Computed values

monoclinic ZrO2 in P2_1/c, no. 14, point defect Ni_Zr, charge +2, spin 1, about C1 symmetry, nucleus: Ni with 6 O at 1.84 to 2.00 Å, part of the defect, 1.92 Å from the atom with the most spin; r2SCAN on HSE06 geometries (remark: not checked against measurements; a lower, rearranged state exists); NQCC of ⁶¹Ni: 8.93 MHz